First-principles data

crystal & symmetry & method & result & experiment \\
\hline
C$_{11}$H$_{10}$N$_2$O$_3$S & P$\bar{1}$, #2 & HSE06 & theoretical minimum direct band gap 2.08 eV; theoretical fundamental gap including spin–orbit effects 2.04 eV & - \\
MgFe2F6 & Pnnm & HSE06 & theoretical minimum direct band gap 3.84 eV & - \\
C$_8$H$_{13}$ClN$_4$O$_3$ & C2, #5 & HSE06 & theoretical minimum direct band gap 5.88 eV; theoretical fundamental gap including spin–orbit effects 5.80 eV & - \\
Magnéli phase O$_7$V$_4$ & - & HSE06 & theoretical minimum direct band gap 1.65 eV & band gap = 0.15 eV \\
Br$_6$MnSnSr & P$\bar{3}$1c, #163 & r2SCAN+U+rVV10 & theoretical minimum direct band gap 3.02 eV; theoretical fundamental gap including spin–orbit effects 2.83 eV & - \\
C$_{15}$H$_{18}$N$_4$ & P$\bar{1}$, #2 & HSE06 & theoretical minimum direct band gap 2.34 eV; theoretical fundamental gap including spin–orbit effects 2.31 eV & - \\
Li3CeSe3 & R-3 & HSE06 & theoretical minimum direct band gap 3.73 eV & - \\
AcCe$_2$Cs$_3$Se$_6$ & C2/m, #12 & HSE06 & theoretical minimum direct band gap 3.19 eV & - \\
K$_2$LiP$_2$Ti & Ibam, #72 & HSE06 & theoretical minimum direct band gap 1.66 eV & - \\
PdPTe & Pbcn & r2SCAN+rVV10 & theoretical minimum direct band gap 0.50 eV; theoretical fundamental gap including spin–orbit effects 0.46 eV & - \\
Rb2PtRh2S4 & Fmmm & HSE06 & theoretical minimum direct band gap 1.13 eV & - \\
Ca$_2$H$_2$Mg$_5$O$_{24}$Si$_8$ & C2/m, #12 & HSE06 & theoretical minimum direct band gap 6.87 eV; theoretical fundamental gap including spin–orbit effects 6.87 eV & - \\